| Compound | Space group | Case | Functional | Remark | Result |
|---|---|---|---|---|---|
| InBN₂ | P3m1, trigonal | - | PET-OMAD-S (machine-learned potential) | doubtful: the cell is unstable against strain in DFT | stiffness matrix element C11 104.5 GPa; stiffness matrix element C12 244.0 GPa; stiffness matrix element C13 110.1 GPa; stiffness matrix element C33 546.0 GPa; stiffness matrix element C44 62.24 GPa |
| KScNb₂O₆ | P4/mmm, tetragonal | - | MACE-MPA-0 (machine-learned potential) | - | stiffness matrix element C11 327.7 GPa; stiffness matrix element C12 106.6 GPa; stiffness matrix element C13 94.67 GPa; stiffness matrix element C33 376.2 GPa; stiffness matrix element C44 -163.1 GPa |
| Ca₂GaSbO₆ | P4/mmm, tetragonal | - | DFT (PBE) | doubtful: the cell is unstable against strain in DFT | stiffness matrix element C11 309.0 GPa; stiffness matrix element C12 82.28 GPa; stiffness matrix element C13 82.43 GPa; stiffness matrix element C33 246.4 GPa; stiffness matrix element C44 -106.9 GPa |
| cubic VFeSb | - | lattice parameters set to NbFeSb values | SevenNet-l3i5 (machine-learned potential) | - | stiffness matrix element C11 188.8 GPa; stiffness matrix element C12 52.67 GPa; stiffness matrix element C44 -14.36 GPa |
| ScGaN₂O₈ | P-4, tetragonal | - | MACE-MPA-0 (machine-learned potential) | - | stiffness matrix element C11 63.68 GPa; stiffness matrix element C12 16.19 GPa; stiffness matrix element C13 32.89 GPa; stiffness matrix element C33 49.04 GPa; stiffness matrix element C44 -168.5 GPa |
| copper aluminum telluride (CuAlTe₂) | P3m1, trigonal | - | DFT-LDA | doubtful | stiffness matrix element C11 60.97 GPa; stiffness matrix element C12 75.83 GPa; stiffness matrix element C13 33.09 GPa; stiffness matrix element C33 117.6 GPa; stiffness matrix element C44 16.42 GPa |
| HfMo₂N₃ | P-3m1, trigonal | - | SevenNet-0 (machine-learned potential) | doubtful: it relaxed to a cell whose proportions differ from the given one's by over 8% | stiffness matrix element C11 267.2 GPa; stiffness matrix element C12 270.2 GPa; stiffness matrix element C13 240.8 GPa; stiffness matrix element C33 290.1 GPa; stiffness matrix element C44 63.79 GPa |
| LaScO3 | P3m1 | - | SevenNet-0 (machine-learned potential) | doubtful: the cell is unstable against strain in DFT | stiffness matrix element C11 148.1 GPa; stiffness matrix element C12 146.8 GPa; stiffness matrix element C13 52.14 GPa; stiffness matrix element C33 96.04 GPa; stiffness matrix element C44 42.04 GPa |
| Sc₂BN₃ | P-3m1, trigonal | - | MACE-MPA-0 (machine-learned potential) | doubtful: the cell is unstable against strain in DFT | stiffness matrix element C11 257.5 GPa; stiffness matrix element C12 289.1 GPa; stiffness matrix element C13 109.8 GPa; stiffness matrix element C33 480.1 GPa; stiffness matrix element C44 85.05 GPa |
| ScBN₂ | R3m, rhombohedral | - | SevenNet-l3i5 (machine-learned potential) | - | stiffness matrix element C11 203.1 GPa; stiffness matrix element C12 172.1 GPa; stiffness matrix element C13 103.6 GPa; stiffness matrix element C33 386.0 GPa; stiffness matrix element C44 -102.0 GPa |
| InAlP₂ | P3m1, trigonal | - | CHGNet 0.3.0 (machine-learned potential) | - | stiffness matrix element C11 88.15 GPa; stiffness matrix element C12 63.84 GPa; stiffness matrix element C13 52.72 GPa; stiffness matrix element C33 70.82 GPa; stiffness matrix element C44 -27.34 GPa |
| La2PtSnO6 | R-3 | - | SevenNet-0 (machine-learned potential) | - | stiffness matrix element C11 -436.9 GPa; stiffness matrix element C12 774.9 GPa; stiffness matrix element C13 80.89 GPa; stiffness matrix element C33 119.7 GPa; stiffness matrix element C44 -823.5 GPa |
| PtNiGe₃ | P3m1, trigonal | - | SevenNet-0 (machine-learned potential) | - | stiffness matrix element C11 123.1 GPa; stiffness matrix element C12 128.8 GPa; stiffness matrix element C13 103.3 GPa; stiffness matrix element C33 128.4 GPa; stiffness matrix element C44 -6.18 GPa |
| CaCdZnSe₃ | P3m1, trigonal | - | MACE-MPA-0 (machine-learned potential) | doubtful: the cell is unstable against strain in DFT | stiffness matrix element C11 51.57 GPa; stiffness matrix element C12 33.71 GPa; stiffness matrix element C13 28.86 GPa; stiffness matrix element C33 70.05 GPa; stiffness matrix element C44 -5.56 GPa |
| Sr2RuGeO6 | I4/m | - | MACE-MPA-0 (machine-learned potential) | - | stiffness matrix element C11 252.5 GPa; stiffness matrix element C12 86.69 GPa; stiffness matrix element C13 116.4 GPa; stiffness matrix element C33 225.1 GPa; stiffness matrix element C44 -57.13 GPa |
| BaBeTe2 | P3m1 | - | PET-OMat-S+D3(BJ) (machine-learned potential) | - | stiffness matrix element C11 33.60 GPa; stiffness matrix element C12 17.62 GPa; stiffness matrix element C13 20.95 GPa; stiffness matrix element C33 92.22 GPa; stiffness matrix element C44 -122.7 GPa |
| MnAl | Pm-3m | - | DFT-LDA | doubtful: the cell is unstable against strain in DFT | stiffness matrix element C11 169.4 GPa; stiffness matrix element C12 187.7 GPa; stiffness matrix element C44 122.7 GPa |
| tungsten trisulphide (WS₃) | P4/nmm, tetragonal | - | DFT (PBEsol) | doubtful: it relaxed to a cell whose proportions differ from the given one's by over 8% | stiffness matrix element C11 98.09 GPa; stiffness matrix element C12 58.90 GPa; stiffness matrix element C13 10.72 GPa; stiffness matrix element C33 17.05 GPa; stiffness matrix element C44 -0.34 GPa |
| BeCd₃Se₂Te₂ | P3m1, trigonal | - | DFT (PBE) | doubtful: the cell is unstable against strain in DFT | stiffness matrix element C11 40.81 GPa; stiffness matrix element C12 46.23 GPa; stiffness matrix element C13 29.54 GPa; stiffness matrix element C33 89.13 GPa; stiffness matrix element C44 12.48 GPa |
| V₂GeSn | P3m1, trigonal | - | PET-OMat-S (machine-learned potential) | - | stiffness matrix element C11 70.20 GPa; stiffness matrix element C12 103.7 GPa; stiffness matrix element C13 72.24 GPa; stiffness matrix element C33 240.5 GPa; stiffness matrix element C44 57.85 GPa |
| Sb₂InP₃ | P-6m2, hexagonal | - | MACE-MPA-0 (machine-learned potential) | - | stiffness matrix element C11 54.28 GPa; stiffness matrix element C12 59.71 GPa; stiffness matrix element C13 24.32 GPa; stiffness matrix element C33 86.16 GPa; stiffness matrix element C44 18.57 GPa |
| Ni5Cu3Al4 | P3m1 | - | SevenNet-0 (machine-learned potential) | - | stiffness matrix element C11 232.6 GPa; stiffness matrix element C12 131.8 GPa; stiffness matrix element C13 105.7 GPa; stiffness matrix element C33 265.6 GPa; stiffness matrix element C44 27.31 GPa |
| titania (TiO₂) | P4₂/nmc, tetragonal | - | DFT (PBEsol) | doubtful: the cell is unstable against strain in DFT | stiffness matrix element C11 289.4 GPa; stiffness matrix element C12 337.6 GPa; stiffness matrix element C13 65.76 GPa; stiffness matrix element C33 182.2 GPa; stiffness matrix element C44 -168.0 GPa |
| YVN2Br2 | R3m | - | PET-OMAD-S+D3(BJ) (machine-learned potential) | - | stiffness matrix element C11 102.0 GPa; stiffness matrix element C12 98.96 GPa; stiffness matrix element C13 25.04 GPa; stiffness matrix element C33 71.81 GPa; stiffness matrix element C44 15.88 GPa |